Calculated properties

At the rev-vdW-DF2 level, HCOO(ads) on CH2CHCH2-precovered Mo(321) with a CH2CHCH2 areal density of 2.7 × 10^14 cm⁻² (supercell area of 1.11 nm²) shows a shortest bond from adsorbate O to surface Mo of 2.12 Å, a O-C bond length within the adsorbate of 1.27 Å and a C-H bond length within the adsorbate of 1.11 Å.